First-principles data

aniline inhibitor adsorbed on uncovered Cu(100), non-dissociative adsorption, θ = 0.99 nm⁻² by rev-vdW-DF2 -> shortest bond from adsorbate N to surface Cu 2.21 Å
Ta(CH3)3Cl2 adsorbed on the Si-terminated TaSi2(10-12) surface by detailed balance with unit sticking on r²SCAN+rVV10//rev-vdW-DF2 (remark: the same calculation in rev-vdW-DF2 missed its lab check on binding energies) -> log10 of the desorption rate constant in s⁻¹ (200 °C) 9.0, log10 of the desorption rate constant in s⁻¹ (300 °C) 11.2, log10 of the desorption rate constant in s⁻¹ (400 °C) 12.7
amorphous In-Ga-Zn oxide (In:Ga:Zn = 1:1:4), Ga atom (bonded to 4 O at 1.82 to 1.86 Å), defect-free, quenched sample 1 by r²SCAN with semicore states (remark: such values missed their lab check; a learned potential made the glass) -> quadrupole coupling C_Q of ⁷¹Ga -13.5 MHz
diamond-cubic Ge (space group Fd-3m), interstitial K by DD-RSH-CAM -> distance from the K atom to its nearest neighbour, Ge (charge +1) 2.66 Å